Simulation summary

Compound  System  Theory  Remark  Result
aqueous-phase scission of the indium–nitrogen bond in In(OH)F(H₂O)-NHIn(OH)₂(H₂O) (a molecular model for InN) by the HF₂⁻ ion  explicit solvation by 3 further H2O, 1 mol dm⁻³ etchant, mechanism in which the metal first coordinates the new ligand  ωB97M-V/C-PCM//B3LYP-D4  this method missed its lab check; includes the metal's uptake of water; the metal may hold too few waters; forms with a further bridge, which can be much lower, were left out  Gibbs energy of the product complex relative to the separated reactants (25 °C) -66.5 kJ/mol
amorphous MoO₃ with 4.1 × 10¹⁴ OH/cm² (model of Mo native oxide)  reaction OH* + H2 → H* + H2O, A = 1.46 nm² per cell  r²SCAN+rVV10  this method missed its lab check on barriers; a higher saddle may lie on the way; a lower path may exist; one patch of a glass that a learned potential made  activation barrier (from the adsorbed state) 1.32 eV; transition-state energy (relative to the separated reactants) 1.20 eV